reaction Al(MeCp)Cl2* → AlCl2* + (MeCp)* on Al-terminated D023-ZrAl3(110); rev-vdW-DF2 (remark: this method missed its lab check); activation barrier from the adsorbed reactant: 0.43 eV; energy of the transition state relative to the gas-phase reactant: -1.97 eV
O interstitial near the amorphous ZrO₂/amorphous Al₂O₃ interface, distance to interface 2 = 2.6 Å, in a-Al₂O₃, local coordination 2 Al + 1 O at q = +2, 3 Al at q = -2; TASK (remark: one site in one model; shallow levels aren't counted; the defect moves or rebonds away from this site; its depth differs with its charge); stable charge with the Fermi level at the VBM of amorphous ZrO2: 2 e; stable charge with the Fermi level at the CBM of amorphous ZrO2: -2 e
first transition state in the aqueous cleavage of the Si-H bond of Si(SiH3)3-H (a cluster model of silicon) by OH⁻, 6 further explicit waters, etchant at 1 mol/L, associative path; at this point: Si-O forms; B3LYP-D4/C-PCM; Si-H distance (bond to the leaving group): 1.544 Å; magnitude of the imaginary frequency: 112 cm-1; Si-O distance (forming bond): 2.320 Å; angle between the forming bond and the bond to the leaving group: 178 degrees
a 3-atom Mn cluster on α-cristobalite SiO2(101) with 2.4 OSiMe3 and 2.4 OH per nm², lowest form found, unreacted with the surface; rev-vdW-DF2 (remark: the same calculation in r2SCAN+rVV10 missed its lab check; an atom lies within the surface; may include a change of the surface itself; includes the cost of raising sunken adatoms to the surface; rests on an intact structure that is metastable against reacting with the surface; its magnetic state differs between methods); binding energy per atom against isolated adatoms (positive if bound): 0.68 eV; energy to detach one atom as an isolated adatom: 1.42 eV
antipolar orthorhombic (Pbca) Hf₀.₅Zr₀.₅O₂ doped with 12.5 cat.% Al, charge-compensated by oxygen vacancies on 3.12% of the O sites, lattice-matched to the polar phase's (111) plane under +2% biaxial strain, own minimum-energy orientation, cation disorder from a single Hf₁₄Zr₁₄Al₄O₆₂ SQS; r2SCAN+rVV10; volume per cation site: 33.33 Å³; mean in-plane stress (positive if tensile): 5.2 GPa
CaF2 [Fm-3m], interstitial F, net spin 1 μB at charge 0 and 0 μB at charge -1; HSE06 hybrid DFT (remark: such energies were too low in their lab check); vertical emission energy if radiative (electron capture at charge 0): 4.70 eV; vertical photoionization energy (hole release from charge 0): 4.74 eV
a-Al₂O₃/β-Ga₂O₃(2̄01), O atom (bonded to 1 H at 0.96 Å and 3 Ga at 2.02 to 2.10 Å; bonded to the added H; 1.4 Å into the β-Ga2O3 from the interface) at an O vacancy with added 2 H (charge +2; 0.6 Å into the amorphous Al2O3 from the interface) in a stack; HSE06 hybrid DFT (remark: one small model of the interface; the glass has partly ordered; atoms move off their sites); intrinsic-atomic-orbital (IAO) charge of O (ground state): -0.68 e
reaction [TeO(H₃SiO₄)(OH)₄]⁻ + H₄SiO₄ ⇌ [TeO(H₃SiO₄)₂(OH)₃]⁻ + H₂O in aqueous solution, ligand, in any protonation state: silicate; LC-ωPBE-D3(BJ)/SMD//B3LYP-D4 with no outer waters (remark: not checked against measurements, and ωB97M-V/SMD's mean absolute error on binding constants is 9.3 log units); log10 of the equilibrium constant at 25 °C: 1.3
(2×2)-O_fcc/Ir(111) at θ_O = 0.25, surface Ir atom (bonded to 9 Ir, and to N of the adsorbate; 1.1 Å below the adsorbate-free surface's top heavy atom) beside intact adsorbed tBuNH2, surface concentration Γ = 0.98 nm⁻²; r2SCAN on r2SCAN+rVV10 geometries; Bader charge of Ir (ground state): 0.12 e; Bader charge of Ir (with the core hole, counting its charge): -0.04 e
LaLuO₃ perovskite, monodomain (110) epilayer at 0 K, -2% equibiaxial strain, Pnma, pseudocubic a ≤ b, fixed-strain boundary conditions; r2SCAN+rVV10 with PBEsol's Born charges and ε∞ (remark: not checked against measurements); lowest principal static permittivity: 25.3; middle principal static permittivity: 27.8; highest principal static permittivity: 28.2
splitting of surface-bound SiH₃CH₃ into adsorbed SiH₂CH₃ and one hydrogen adatom on the silicon-terminated (101̄2) face of TaSi₂ precovered with 6.5 iodine atoms per square nanometer, A = 1.53 nm²; RPBE//rev-vdW-DF2 (remark: not checked against measurements; the surface itself rearranges; an adsorbed state may be short-lived; the search may have missed a lower arrangement of the layer); reaction energy (each species adsorbed separately): 1.61 eV
Al (fcc) sigma-3 (111)[11̄0] symmetric tilt grain boundary containing Ni, 0.83 nm² per solute atom; r2SCAN meta-GGA (remark: this method missed its lab check; may depend on the cell's size); segregation energy from a substitutional site in bulk Al (negative if bound) (most stable site): 0.00 eV